Simulation summary

Q: What does RPA+rSE@PBEsol//r2SCAN+rVV10 give for WF6 adsorbed on fluorinated monoclinic HfO2(-111), with 18.3 F per nm² (coverage 0.76 per nm², intact) (remark: not checked against measurements; the surface is metastable, as it has a lower form; a bond of the surface opens)?
A: The adsorption energy E_ads (negative = exothermic) is -0.49 eV.

Task: estimate the rev-vdW-DF2 result for MoOBr2 adsorbed on Mo(111) (remark: this method missed its lab check).
Answer: E_ads (negative if bound) -6.67 eV and formation energy ΔE_f with respect to solid molybdenum and gaseous HBr, H2O and H2 -5.74 eV

Task: estimate the r2SCAN+rVV10 result for SiHCl3 adsorbed on hydroxylated α-Al2O3(0001), with 15.3 bridging OH per nm² (coverage 0.73 per nm², intact) (remark: not checked against measurements).
Answer: adsorption energy E_ads (negative = exothermic) -0.48 eV

Q: What does rev-vdW-DF2//r2SCAN+rVV10 give for Ru(EtCp)2 adsorbed on a free monolayer of WSe2 (adsorbed without dissociation, 0.66/nm²) (remark: not checked against measurements)?
A: The adsorption energy E_ads (negative = exothermic) is -0.63 eV.

Q: What does optB88-vdW//rev-vdW-DF2 give for CH3Cl* on Si-terminated t-MoSi2(112) (remark: the same calculation in rev-vdW-DF2 missed its lab check)?
A: The E_ads (negative if bound) is -0.40 eV and the formation energy (gas-phase references: CH4, HCl, H2) is 0.42 eV.

Task: estimate the rev-vdW-DF2//r2SCAN+rVV10 result for Ta(OEt)5 adsorbed on α-cristobalite SiO2(101) with 4.9 single silanols per nm² (adsorbed without dissociation, 0.61/nm²) (remark: the same calculation in r2SCAN+rVV10 missed its lab check; counts from the monomer, though the vapour can be largely dimers).
Answer: adsorption energy E_ads (negative = exothermic) -1.43 eV

Task: estimate the RPBE-D3//r2SCAN+rVV10 result for iPrOH adsorbed on hydroxylated rutile SnO2(110), with 4.7 terminal OH and 4.7 bridging OH per nm² (adsorbed without dissociation, 0.78/nm²) (remark: not checked against measurements; depends on the slab's thickness).
Answer: adsorption energy E_ads (negative = exothermic) -0.67 eV

Q: What does r2SCAN+rVV10 give for Si(nPr)Cl3 adsorbed on TiN(111), with a full layer of NH in the places of the next N (adsorbed without dissociation, 1.08/nm²) (remark: not checked against measurements; an idealized termination)?
A: The adsorption energy E_ads (negative = exothermic) is -0.64 eV.

Q: What does RPBE//rev-vdW-DF2 give for CH3CH2OH(ads) on Ir(111) (remark: the same calculation in rev-vdW-DF2 missed its lab check)?
A: The E_ads (negative if bound) is 0.04 eV and the formation energy (gas-phase references: CH4, H2O, H2) is 1.97 eV.

Q: What does r2SCAN+rVV10 give for HBr/diamond(100)-(2×1) with one H on every dimer atom (adsorbed without dissociation, 0.99/nm²) (remark: not checked against measurements)?
A: The adsorption energy E_ads (negative = exothermic) is -0.18 eV.

Task: estimate the rev-vdW-DF2 result for Mo(CO)6 adsorbed on Co(0001), with a full layer of H in fcc hollows (coverage 1.19 per nm², intact) (remark: not checked against measurements).
Answer: adsorption energy E_ads (negative = exothermic) -0.36 eV

Q: What does RPBE-D3//r2SCAN+rVV10 give for AlMe2(OiPr) adsorbed on Si0.5Ge0.5(100)-(2×1), with one H on each dimer atom (adsorbed without dissociation, 0.82/nm²) (remark: not checked against measurements; one random arrangement of the alloy; counts from the monomer, though the vapour can be largely dimers; at best metastable, as a reacted form is lower in r2SCAN+rVV10)?
A: The adsorption energy E_ads (negative = exothermic) is -0.54 eV.

Task: estimate the optB88-vdW//rev-vdW-DF2 result for SiF2* on Si-terminated C54-TiSi2(111) (remark: the same calculation in rev-vdW-DF2 missed its lab check).
Answer: E_ads (negative if bound) -1.61 eV and formation energy (gas-phase references: HF, SiH4, H2) -2.80 eV

Q: What does vdW-DF2 give for AlH3(NMe3) adsorbed on bare RuAl(110) (adsorbed without dissociation, 1.00/nm²) (remark: the same calculation in r2SCAN+rVV10 missed its lab check; partly dissociated, with a bond stretched by over 18%)?
A: The adsorption energy E_ads (negative = exothermic) is -2.44 eV.

Task: estimate the RPBE//rev-vdW-DF2 result for I* on Ni/Si-terminated NiSi(111) (remark: the same calculation in rev-vdW-DF2 missed its lab check).
Answer: E_ads (negative if bound) -2.33 eV and E_form using HI gas and H2 gas as references -1.30 eV

Q: What does vdW-DF2 give for SiF2 adsorbed on bare W(110) (coverage 0.88 per nm², intact) (remark: the same calculation in r2SCAN+rVV10 missed its lab check)?
A: The adsorption energy E_ads (negative = exothermic) is -1.67 eV.

Q: What does ωB97M-V//r2SCAN+rVV10 give for Si(OEt)4 adsorbed on bare rutile TiO2(110) (adsorbed without dissociation, 0.87/nm²) (remark: not checked against measurements; depends on the slab's thickness; at best metastable, as a reacted form is lower in r2SCAN+rVV10)?
A: The adsorption energy E_ads (negative = exothermic) is -2.32 eV.

Q: What does RPBE//rev-vdW-DF2 give for HCl adsorbed on Si-terminated MnP-type RhSi(011) (axes b < a < c) (remark: the same calculation in rev-vdW-DF2 missed its lab check)?
A: The E_ads (negative if bound) is 0.01 eV.

Task: estimate the optB88-vdW//rev-vdW-DF2 result for Al(CH3CH(CH2)CH3)3 adsorbed on Al-terminated Al3Ta(110) (remark: the same calculation in rev-vdW-DF2 missed its lab check; some starts fell apart, so it may be short-lived).
Answer: E_ads (negative if bound) -1.28 eV and reaction energy of formation from solid aluminum, gaseous CH4 and gaseous H2 6.30 eV

Q: What does r2SCAN+rVV10 give for iPrOH adsorbed on amorphous Si3N4 with 4.3 NH2 and 4.3 NH per nm² (adsorbed without dissociation, 0.86/nm²) (remark: not checked against measurements; one small patch, and a learned potential made the glass; the surface is metastable, as it has a lower form)?
A: The adsorption energy E_ads (negative = exothermic) is -0.87 eV.

Q: What does vdW-DF2 give for trisilylamine adsorbed on Ru(0001), with a quarter layer of O in hcp hollows (2×2) (adsorbed without dissociation, 0.99/nm²) (remark: not checked against measurements; at best metastable, as a reacted form is lower in r2SCAN+rVV10)?
A: The adsorption energy E_ads (negative = exothermic) is -0.90 eV.

Q: What does RPBE//rev-vdW-DF2 give for CH3OH adsorbed on Ru/Si-terminated CsCl-type RuSi(110) (remark: the same calculation in rev-vdW-DF2 missed its lab check)?
A: The E_ads (negative if bound) is -0.02 eV and the formation energy (gas-phase references: CH4, H2O, H2) is 1.26 eV.

Task: estimate the RPBE-D3//r2SCAN+rVV10 result for adsorbed AlCl3 on a bare monoclinic WO3 (001) surface (adsorbed without dissociation, 0.92/nm²) (remark: not checked against measurements; counts from the monomer, though the vapour can be largely dimers).
Answer: adsorption energy E_ads (negative = exothermic) -1.37 eV

Q: What does r2SCAN+rVV10 give for SiH3(NMe2) adsorbed on fluorinated bixbyite In2O3(111), with 3.4 bridging F per nm² (adsorbed without dissociation, 0.56/nm²) (remark: not checked against measurements; at best metastable, as a reacted form is lower in r2SCAN+rVV10; a bond of the surface opens)?
A: The adsorption energy E_ads (negative = exothermic) is -1.33 eV.

Q: What does RPBE-D3//r2SCAN+rVV10 give for MoO2Cl2 adsorbed on bare Si(100), with buckled dimers (p(2×2)) (coverage 0.85 per nm², intact) (remark: the same calculation in r2SCAN+rVV10 missed its lab check; at best metastable, as a reacted form is lower in r2SCAN+rVV10)?
A: The adsorption energy E_ads (negative = exothermic) is -2.05 eV.

Q: What does optB88-vdW//rev-vdW-DF2 give for CO adsorbed on Si-terminated CoSi2(111) precovered with 3.6 CO per nm² (1.12 nm² cell) (remark: the same calculation in rev-vdW-DF2 missed its lab check on clean surfaces)?
A: The E_ads (negative if bound) is -0.85 eV and the shift in adsorption energy vs. the clean surface (positive if weaker) is 0.59 eV.

Q: What does RPBE-D3//r2SCAN+rVV10 give for NO on free-standing monolayer MoS2 with 1/16 of the top-layer S atoms removed (adsorbed without dissociation, 0.72/nm²) (remark: not checked against measurements)?
A: The adsorption energy E_ads (negative = exothermic) is -2.29 eV.

Q: What does rev-vdW-DF2 give for SiH3Br/TiSi(210) (Si termination, lattice parameters b < c < a) (remark: this method missed its lab check)?
A: The E_ads (negative if bound) is -1.61 eV and the formation energy (gas-phase references: SiH4, HBr, H2) is -2.34 eV.

Task: estimate the RPBE result for NH3 on the bare ZrN(100) surface (adsorbed without dissociation, 0.73/nm²) (remark: the same calculation in r2SCAN+rVV10 missed its lab check; the program warned about an electronic state).
Answer: adsorption energy E_ads (negative = exothermic) -0.51 eV

Q: What does RPBE-D3//r2SCAN+rVV10 give for SiMe3(NMe2) adsorbed on bare bixbyite Y2O3(111) (adsorbed without dissociation, 0.52/nm²) (remark: not checked against measurements)?
A: The adsorption energy E_ads (negative = exothermic) is -1.27 eV.

Task: estimate the rev-vdW-DF2//r2SCAN+rVV10 result for ZrCl4 adsorbed on a free monolayer of h-BN (coverage 0.74 per nm², intact) (remark: not checked against measurements).
Answer: adsorption energy E_ads (negative = exothermic) -0.38 eV

Task: estimate the RPBE//rev-vdW-DF2 result for CpH adsorbed on Mo/N-terminated β-Mo2N(001) (remark: the same calculation in rev-vdW-DF2 missed its lab check).
Answer: E_ads (negative if bound) -1.18 eV and E_form using CH4 gas and H2 gas as references 5.32 eV